Computed values

[DFT-r2SCAN] monoclinic TiTa2Nb6 (space group C2/m): density of states at the Fermi energy = 1.37 per eV per atom
[r2SCAN+rVV10] monoclinic LiTl3Te2Se6 (space group C2/m): shortest Li–Se distance = 2.76 Å, shortest Te–Se distance = 2.79 Å, shortest Tl–Se distance = 3.16 Å
[DFT-HSE06] tetragonal Sr5Bi3N (space group I4/mcm): computed electronic band gap = 1.08 eV
[r2SCAN+rVV10] trigonal Mo2SeS3 (space group P3m1): single-crystal elastic constant C11 = 220 GPa, single-crystal elastic constant C12 = 56.2 GPa, single-crystal elastic constant C13 = 10.8 GPa, single-crystal elastic constant C33 = 49.8 GPa, single-crystal elastic constant C44 = 15.6 GPa, single-crystal elastic constant C14 = 0.0 GPa
[DFT-r2SCAN] orthorhombic Pd2Al (space group Pnma): average QTAIM charge of Pd = -0.95 e, average QTAIM charge of Al = 1.91 e
[r2SCAN shifted to the HSE06 gap with spin–orbit coupling] cubic Zr3Ni3Bi4 (space group I-43d): zero-frequency electronic refractive index = 5.77, high-frequency dielectric constant = 33.3, refractive index at 589 nm = 4.65, photon energy hν at the 1 per micron onset of direct absorption = 0.74 eV, computed blueshift of the absorption onset from the bandgap = 0.25 eV, photon energy hν at the 10 per micron onset of direct absorption = 0.99 eV
[DFT-r2SCAN] cubic SrNiZn3 (space group Pm-3m): interband part of Im ε(ω) at a photon energy of 3 eV = 12, interband part of Im ε(ω) at a photon energy of 5 eV = 4.9
[DFT-r2SCAN] HfTa2Ir9 (space group P4/mmm): interband part of Im ε(ω) at a photon energy of 3 eV = 33, interband part of Im ε(ω) at a photon energy of 5 eV = 14
[r2SCAN with spin–orbit coupling] rhombohedral Sc2S3 (space group R-3): spin-orbit split-off energy = 0.095 eV, spin splitting of the valence band = 0.00 meV, valence-band spin-splitting strength α_v = 0.00 eV Å, spin splitting of the conduction band = 0.00 meV, conduction band spin splitting parameter α_c = 0.00 eV Å
[DFT-r2SCAN] tetragonal LaFe2Ge2 (space group I4/mmm): wavelength of the reflectance dip = 480 nm, reflectance at the dip = 41 %
[DFT-r2SCAN] monoclinic CuGeSbO5 (space group C2/c): formation enthalpy = -1.36 eV per atom
[DFT-r2SCAN] triclinic In2Ga5Al (space group P-1): formation enthalpy = 0.10 eV per atom
[DFT-r2SCAN] tetragonal Sc4Au5Zn (space group P4/mmm): n(Sc 3d) per atom summed over filled states = 1.9, barycentre of the filled part of the Sc 3d band referenced to the Fermi energy = -2.57 eV, n(Au 5d) per atom summed over filled states = 9.6, barycentre of the filled part of the Au 5d band referenced to the Fermi energy = -5.23 eV, n(Zn 3d) per atom summed over filled states = 10, barycentre of the filled part of the Zn 3d band referenced to the Fermi energy = -7.82 eV
[r2SCAN+rVV10] monoclinic AlHCl4 (space group C2/c): cell volume per atom = 23.0 Å³ per atom
[DFT-r2SCAN] HfRh4Zn2Sn (space group P4/mmm): ω_p = 3.39 eV, rms band velocity at the Fermi level = 5.88 ×10⁵ m/s, ρ·λ = 27.0 ×10⁻¹⁶ Ω m², smallest intraband plasma frequency = 3.28 eV, maximum plasma frequency = 3.61 eV, ρλ along the most favorable axis = 20.1 ×10⁻¹⁶ Ω m²
[DFT-r2SCAN] Ti4Mo3Rh (space group Pmmm): width of the hyperbolic region = 0.00 eV, average interband contribution to Im(ε) in the 800–2500 nm range = 44
[DFT-r2SCAN] U2N3 (space group P-3m1): interband part of Im ε(ω) at a photon energy of 3 eV = 10, interband part of Im ε(ω) at a photon energy of 5 eV = 8.7
[DFT-r2SCAN] hexagonal TiBi (space group P63/mmc): volume-specific absorption cross-section σ_abs/V of a small sphere in H₂O (400–700 nm) = 12 μm²/μm³, volume-specific absorption cross-section σ_abs/V of a small sphere in H₂O (700–1350 nm) = 5.2 μm²/μm³
[DFT-r2SCAN] hexagonal BaSi2 (space group P6/mmm): bare intraband plasma frequency ħω_p = 5.27 eV, minimum unscreened plasma energy over polarizations = 2.93 eV, ħω of the lowest plasmon = 2.32 eV, transparency window width above the plasmon energy = 0.00 eV, plasmonic quality factor −ε_1/ε_2 at 633 nm = 0.83, solar energy absorption of an opaque layer = 43 %
[DFT-HSE06] RbFeF4 (space group P4/mbm): computed smallest direct band-gap energy E_g,dir = 4.93 eV
[DFT-r2SCAN] YTaGa (space group P4/nmm): reflectance at 450 nm = 44 %, reflectance at 550 nm = 50 %, reflectance at 633 nm = 56 %, reflectance at 650 nm = 57 %
[DFT-r2SCAN] monoclinic Sc2PtGe (space group P21/m): average QTAIM charge of Sc = 1.63 e, average QTAIM charge of Pt = -2.00 e, average QTAIM charge of Ge = -1.26 e
[DFT-r2SCAN] monoclinic Rb3ScCr2S6 (space group C2/m): m* of holes at 17° from the a-axis = 2.0 m_e, m*_h,b = 3.5 m_e, hole effective mass at 17° from the normal to the ab plane = 6.8 m_e
[DFT-r2SCAN] tetragonal HfMnGa5 (space group P4/mmm): net magnetization = 0.00 μB per atom